With r2SCAN+rVV10, from the optical spectrum, we obtain for Cl2SSc2 (P-3m1, no. 164) a Drude plasma frequency of 3.40 eV.

With r2SCAN's bands with HSE06's correction to the gap (with spin-orbit coupling), we obtain for As2Cu3K3 (R-3m, no. 166) (temperature: 600, doping: 20) a computed band gap (+) or band overlap (−) with spin–orbit coupling of 2.02 eV.

Calculations on hafnium(I) chloride (R-3m, no. 166) with rev-vdW-DF2 yield a computed Eg of 0.0 eV.

With r2SCAN+rVV10, we obtain for potassium tin tribromide (R3c, no. 161) a maximum electromechanical coupling coefficient k_t² of 28.4 % and a maximum longitudinal piezoelectric constant e33 of 1.18 C/m².

With r2SCAN+rVV10, we obtain for ClPZn2 (I-42d, no. 122) a mean refractive index change per unit pressure of 9.13 10⁻³ per GPa, a maximum stress-optic coefficient of 52.4 per TPa, a highest AO figure of merit for longitudinal acoustic waves of 8.76 10⁻¹⁵ s³/kg and a highest value of the Brillouin figure n⁷p²/(ρv) of 324.6 10⁻⁹ m² s/kg.

With G0W0@r2SCAN, we obtain for Ga3K (I-4m2, no. 119) a smallest direct quasiparticle gap from G0W0 on top of r2SCAN of 0.73 eV and a minimum direct gap minus fundamental gap from G0W0 on top of r2SCAN of 0.11 eV.

Calculations on Mg5O18Ta4Zn3 (P3, no. 143) (treated as non-magnetic) with r2SCAN+rVV10 yield a formation energy per atom of -2.8 eV/atom.

Calculations on LiS2Y (R-3m, no. 166) with HSE06 hybrid DFT yield a volume of 20 Å^3/atom.

With GW (G0W0@r2SCAN), we obtain for N2S3Y4 (C2/m, no. 12) a computed Eg of 2.6 eV.

Calculations on HRuSiY (P4/nmm, no. 129) (wavelength: 633, thickness: 10) with r2SCAN meta-GGA yield a chroma C* of 14, a solar absorptance of a flat surface of 51 %, a daylight transmission through a film of thickness 10 nm of 33 % and a width of the energy window where the principal components of Re ε differ in sign of 0.00 eV.

Calculations on AlNaSn (P4/nmm, no. 129) with r2SCAN meta-GGA yield a formation energy per atom of -0.2 eV/atom.

With r2SCAN meta-GGA, we obtain for La2PbS4 (Pnma, no. 62) a clamped-ion dielectric permittivity ε(∞) of 7.20.

With r2SCAN meta-GGA, we obtain for HHgSbSr (P4/nmm, no. 129) a volume of 23 Å^3/atom.

With isotropic Eliashberg theory in PBEsol, we obtain for KNa2 (P63/mmc) a superconducting critical temperature Tc from the isotropic Eliashberg equations of 0.0 K.

Calculations on La4O5Te (P-3m1, no. 164) with r2SCAN, on the structure from HSE06 yield an ion-clamped dielectric constant from the r2SCAN meta-GGA of 5.38.

With HSE06 with spin-orbit coupling, we obtain for alpha-hydrogen iodate a single-axis share of the spin texture at the conduction band minimum in HSE06 of 85 %, a CBM spin splitting (HSE06) of 115 meV, a HSE06 band-gap energy (SOC included) of 4.34 eV, a valence-band-edge spin splitting calculated with HSE06 of 40 meV, an αR (CBM, HSE06) of 0.69 eV Å and an overall single-axis fraction of the CBM spin texture (HSE06) of 72 %.

Calculations on indium zinc sulfide (P2_1/m, no. 11) with HSE06 hybrid DFT yield a computed Eg of 2.5 eV. Measurements on ZnIn2S4 (phase not stated) find a band gap of 2.59 eV.

Calculations on AsKRu (P4/nmm, no. 129) with r2SCAN meta-GGA yield a ρ of 4.00 g/cm^3, a signed distance to the hull of all other phases (positive above) of -23 meV per atom, an E_coh of 3.81 eV/atom and a density of states at the Fermi level of 0.42 per eV per atom.

With r2SCAN meta-GGA, we obtain for AgLuSe2 (P-42_1m, no. 113) a total magnetic moment per atom of 0.0 μ_B/atom.

Calculations on BaBiPo3 (P4/nmm, no. 129) with r2SCAN+rVV10 yield a volume of 38 Å^3/atom.

With r2SCAN, of the electrons alone, at long wavelengths, we obtain for F4Na2Pd (P2_1/c, no. 14) an optical anisotropy Δn of 0.062 and a refractive index of 1.533.

With r2SCAN meta-GGA, we obtain for C15 Pt2Sr a solar absorptance of a flat surface of 40 %, a localised surface plasmon Q factor (−ε1/ε2) for 633 nm light of 0.49, a reflectance R at λ = 633 nm of 64 %, a visible light transmittance of a film 10 nm thick of 27 %, a ΔR between polarizations at 633 nm of 0 points and an intermediate-to-maximum principal plasma frequency ratio of 1.

With G0W0@r2SCAN (with r2SCAN's spin-orbit coupling added), we obtain for O12Rb4SbTa3 (R-3m, no. 166) a computed spin-orbit-corrected G0W0 minimum direct gap of 5.41 eV and a computed difference between the direct and fundamental band gaps (G0W0+SOC) of 0.23 eV.

Calculations on IrRhSi2Th2 (P-6m2, no. 187) with r2SCAN meta-GGA yield a volume of 21 Å^3/atom.

Calculations on Ca3TeBr4 (P-3m1) (temperature: 300, carriers: holes, doping: 19) with r2SCAN meta-GGA yield a μh (AMSET, 300 K, second-best axis) of 23 cm²/(V s), a POP share of the total hole scattering rate at 300 K (pure crystal) of 89 %, a hole deformation potential Ξh of 2.0 eV and an ε∞ used in AMSET of 3.6.

Calculations on LiSi6S (C2/m) with HSE06 hybrid DFT yield a computed minimum vertical gap between the valence and conduction bands of 1.36 eV.

With r2SCAN+D3, averaged at 300 K, we obtain for AsBr6Sb (R3, no. 146) an average hole effective mass of 0.80 mₑ.

Calculations on LaLiSn (F-43m, no. 216) with r2SCAN meta-GGA yield a total magnetic moment per atom of 0.0 μ_B/atom.

Calculations on chromic fluoride (R-3c, no. 167) with r2SCAN+rVV10 yield a volume of 11 Å^3/atom.

With r2SCAN meta-GGA, we obtain for ClO28Re7Sr4 (P2, no. 3) a clamped-ion dielectric permittivity ε(∞) of 2.38, a frequency of the lowest-lying optic mode at the zone centre of 23 1/cm and an ω_max(Γ) with LO–TO splitting of 1030 1/cm.

With r2SCAN meta-GGA, we obtain for SrPt3B2 (P6/mmm) a volume of 14 Å^3/atom.

With r2SCAN+rVV10, we obtain for BaCs4I6 (P4/mmm, no. 123) a formation energy per atom of -1.8 eV/atom.